DFT results

H interstitial in low-density amorphous InGaZnO4 (5.53 g/cm³) was studied in DD-PBE0 (remark: a learned potential made the glass; not checked against measurements), where its SD over sites of the lowest one-hop proton transfer barrier to another O, charge state +1 equals 0.30 eV.
Within HSE06, H at an interstitial site in amorphous In-Ga-Zn oxide (In:Ga:Zn = 4:2:3 at. ratio) (remark: a learned potential made the glass; not checked against measurements) is found to have a SD over sites of the lowest one-hop proton transfer barrier to another O, charge state +1 of 0.28 eV.